DFT results

With DFT (PBEsol), we obtain for In substituting for Si in Li4Ca2MgSi2N6 (C2/m) (1 in 4) (remark: doubtful: the moment doesn't fit the electron count, so bands are partly filled on this k-mesh) a total spin magnetic moment of the cell of 0.564 μB and a largest atomic spin magnetic moment of 0.067 μB.
Calculations on a (11-20) film of TiMoC (about 8 Å thick, with Al for the outermost Ti) with optB88-vdW yield a vacuum work function of 4.3 eV.